Calculated properties

compound & system & functional & remark & result \\
\hline
threefold-coordinated Ga atom with one dangling bond and three N neighbours, near the interface between HfO$_2$ and GaN(0001) & 0.7 Å into the GaN from interface 1, the Ga face, (0001), of GaN against HfO2, total charge 0, reaction: Ga• + NH3 → Ga-NH2 + H & RPBE + transition-state theory with a kT/h prefactor & one path at one site in one model; the released atom ends up bonded, not free; the products have a lower arrangement; the end differs between HSE06 and r2SCAN; not checked against measurements & log10 of the zero-point-corrected reverse rate per second (at 125 °C) 8.2; log10 of the zero-point-corrected reverse rate per second (at 400 °C) 10.4 \\
the reaction Pt(CH3)2(CO)2* → Pt(CH3)(CO)2* + CH3* on Si-terminated PtSi(011) (axes b < a < c) precovered with 17.7 Pt per nm² & 1.58 nm² cell & rev-vdW-DF2 & this method missed its lab check on clean surfaces' barriers; an adsorbed state may be short-lived; it may split as it lands & activation barrier from the adsorbed reactant 0.50 eV \\
F-43m GaP host with germanium incorporated at 3.12% of the phosphorus lattice positions (7.7×10²⁰ cm⁻³) & neutral dopants in a periodic supercell, undoped r2SCAN lattice parameters, without SOC & r²SCAN & not checked against measurements & energy of the conduction valley at L relative to the band edge (undoped host) 0.184 eV; change on doping in the energy of the conduction valley at L relative to the band edge 0.000 eV; energy of the conduction valley at Γ relative to the band edge (undoped host) 0.486 eV; change on doping in the energy of the conduction valley at Γ relative to the band edge 0.073 eV \\
hydroxylated wurtzite ZnO(0001), with 5.6 bridging OH per nm² & Cl atom (bonded to Al) of intact adsorbed AlCl3, coverage 0.92 per nm² & PBEsol ΔSCF on r2SCAN+rVV10 geometries & not checked against measurements; the slab has an unscreened polarization field; partly dissociated, with a bond stretched by over 18%; at best metastable, as a reacted form is lower; a bond of the surface opens & core-level Cl 2p3/2 binding-energy shift (relative to Cl bonded to Al in gaseous AlCl3) -4.61 eV \\